According to r2SCAN+rVV10, vacancy-ordered double perovskite caesium titanium bromide has a computed least direct gap of 1.83 eV.